Calculated properties

Calculations on BaGe5 in Imma, #74 with SCAN yield a density of states within about 0.4 eV of the Fermi level of 0.260 states/eV per atom. Calculations on B3N2P(0 1 0) in Cm, #8 (4.0 Å slab) with DFT (PBE) yield a density of states within about 0.2 eV of the Fermi level of 0.117 states/eV per atom. With RPBE, we obtain for ordered Hg0.5Zn0.5S in Cm, #8 (remark: doubtful: it includes the strain energy of another functional's geometry) a formation energy of -0.4 eV/atom. Calculations on the (110) surface of SiCO4 in C2221 (9.0 Å film) with DFT (PBE) yield a mean distance to the nearest neighbour of 1.389 Å, a distance between the film's outermost nuclei of 9.927 Å and a shortest distance between two atoms of 1.188 Å.